At the transition-state theory on r²SCAN+rVV10 (no better than guessing on published processes) level, the initial uptake of Mo(CO)6 with no inhibitor on bare Mo(110) versus hydroxylated monoclinic ZrO2(-111), with 4.5 bridging OH per nm² (precursor pressure at the surface 10 Pa) (remark: this method missed its lab check on sticking probabilities; first steps on ideal surfaces, not a film's selectivity; the limits are for a further step that takes 1 s or no time; this approach missed its lab check on selectivity; uptake on Mo(110) may be too high) shows a lower limit of log10 r_uptake(Mo(110)) − log10 r_uptake(ZrO2) at 150 °C of 6.6, a lower limit of log10 r_uptake(Mo(110)) − log10 r_uptake(ZrO2) at 250 °C of 6.2, a lower limit of log10 r_uptake(Mo(110)) − log10 r_uptake(ZrO2) at 350 °C of 5.9, an upper limit of log10 of the uptake rate on Mo(110) over that on ZrO2 at 150 °C of 9.2, an upper limit of log10 of the uptake rate on Mo(110) over that on ZrO2 at 250 °C of 8.3 and an upper limit of log10 of the uptake rate on Mo(110) over that on ZrO2 at 350 °C of 7.7.